Computed values

VSnSe$_{4}$ (space group P$\bar{1}$, no. 2) was studied in r2SCAN+D3(BJ)-ATM, where its density of states within about 0.4 eV of the Fermi level equals 0.543 states/eV per atom, its spin polarisation near the Fermi level equals 55.02 % and its largest spin moment on one atom equals 1.506 μB.
Neutral antisite Zn on the Bi sublattice in AgZnBi (space group C2/m, no. 12) (24 atoms per supercell) was studied in r²SCAN, where its density of states within about 0.4 eV of the Fermi level equals 0.265 states/eV per atom.
Within GGA-PBEsol, HfTi$_{2}$Ga$_{2}$ (space group P4/mbm, no. 127) is found to have a density of states within about 0.4 eV of the Fermi level of 0.961 states/eV per atom, a shear modulus (Hill average) of 84.24 GPa, a Young's modulus (Hill average) of 207.7 GPa, an elastic constant C11 of 245.4 GPa, an elastic constant C12 of 70.17 GPa and an elastic constant C13 of 88.38 GPa.
Within LDA, CaNi$_{4}$Sn$_{2}$ (space group I4/mcm, no. 140) is found to have a density of states within about 0.4 eV of the Fermi level of 0.722 states/eV per atom.
Within SG4, SrMgAgZn (space group R3m, no. 160) is found to have a density of states within about 0.4 eV of the Fermi level of 0.552 states/eV per atom.
Within GGA-PBEsol, a neutral N vacancy in Sc2TiZnN (space group P4/mmm) (30-atom cell) is found to have a density of states within about 0.4 eV of the Fermi level of 0.686 states/eV per atom.
Au$_{2}$CuSn$_{3}$ (space group Cmcm, no. 63) was studied in GGA-PBEsol, where its density of states within about 0.4 eV of the Fermi level equals 0.368 states/eV per atom.
Within GGA-PBEsol, a neutral Co vacancy in Mo$_{2}$Ru$_{3}$Co$_{3}$ (space group P$\bar{6}$m2, no. 187) (24 atoms per supercell) is found to have a density of states within about 0.4 eV of the Fermi level of 1.021 states/eV per atom.
Within r²SCAN, neutral antisite Ru on the Al sublattice (site 1 of 6) in WRuCu$_{2}$Al$_{6}$ (space group Amm2, no. 38) (30 atoms per supercell) is found to have a density of states within about 0.4 eV of the Fermi level of 0.427 states/eV per atom.
Within HSE, Ga substituting for Zn (site 1 of 2) in Ti12AgZn3 (space group P4/mmm) (1 in 6) is found to have a density of states within about 0.4 eV of the Fermi level of 0.872 states/eV per atom.
Within SOGGA, a neutral La vacancy in La$_{2}$PtPd$_{5}$ (space group Pbam, no. 55) (32 atoms per supercell) is found to have a density of states within about 0.4 eV of the Fermi level of 0.684 states/eV per atom.
Within HISS, La3FeAl3Si2 (space group P31m) is found to have a density of states within about 0.4 eV of the Fermi level of 0.334 states/eV per atom.
W$_{4}$Mo$_{3}$CrC$_{8}$ (space group Amm2, no. 38) was studied in BLYP, where its density of states within about 0.4 eV of the Fermi level equals 0.225 states/eV per atom.
Within GFN1-xTB (tight binding), Zr$_{2}$S$_{3}$ (space group P$\bar{3}$1c, no. 163) (remark: doubtful: it relaxed to a cell whose proportions differ from the given one's by over 8%) is found to have a density of states within about 0.4 eV of the Fermi level of 2.623 states/eV per atom.
A neutral Au vacancy in Y$_{4}$AuGaO (space group P2$_{1}$/m, no. 11) (28 atoms per supercell) was studied in r²SCAN, where its density of states within about 0.4 eV of the Fermi level equals 0.476 states/eV per atom.
A neutral Ba vacancy in Ba$_{2}$MgAl$_{7}$ (space group P$\bar{4}$m2, no. 115) (30 atoms per supercell) was studied in HSE, where its density of states within about 0.4 eV of the Fermi level equals 0.289 states/eV per atom.